DFT results

an O vacancy in amorphous InGaZnO4 of low density (5.53 g/cm³), mean over O sites bonded to 1 Ga + 3 Zn by r²SCAN (remark: a learned potential made the glass; not checked against measurements) => ΔE relative to the O-site average, q = +2 -0.16 eV
amorphous SiO2 with 4.1 OH per nm², iodoethane adsorbed, 1.45 nm² cell, gas at 10 Pa by transition-state theory on HSE06-D3(BJ)//r2SCAN+rVV10 (remark: not checked against measurements; one patch of a glass that a learned potential made; the slab has a lower form) => log10 of the fractional coverage of physisorbed or chemisorbed intact molecules in equilibrium with the gas at 250 °C, not counting reactions -4.5
the reaction SiHOC(CH3)(CHC(CH3)(O))* → SiOC(CH3)(CHC(CH3)(O))* + H* on Si-terminated PtSi(011) (axes b < a < c) by optB88-vdW//rev-vdW-DF2 (remark: not checked against measurements) => Δ<sub>r</sub>E for separately adsorbed species -0.08 eV
atomic I adsorbed on Si-terminated MnP-type RhSi(011) (axes b < a < c) by rev-vdW-DF2 => vibrational zero-point energy change accompanying adsorption 0.01 eV, net QTAIM charge on the adsorbate -0.20 e, work-function difference between the surface with and without the adsorbate, one adsorbate per 1.58 nm² -0.01 eV, highest-frequency harmonic mode of the adsorbate 106 cm⁻¹